[r²SCAN+U] Ca2FeO4 (P21/c): density ρ = 3.97 g/cm^3, E_hull (compound itself excluded from the hull) = -2 meV/atom
[r2SCAN] EuRbCl₃ (Pnma, No. 62): density ρ = 3.46 g/cm^3, E_hull (compound itself excluded from the hull) = 18 meV/atom, E_coh = 3.91 eV per atom
[r2SCAN] Al₂SiO₅ (P-1, No. 2): density ρ = 3.66 g/cm^3, E_hull (compound itself excluded from the hull) = 104 meV/atom, E_coh = 6.36 eV per atom; vs experimental value: Al2SiO5 (β): density 3.25 g/cm³
[r2SCAN] sodium gadolinium sulfide (NaGdS₂) (R-3m, No. 166): density ρ = 4.38 g/cm^3, E_hull (compound itself excluded from the hull) = -134 meV/atom, E_coh = 4.85 eV per atom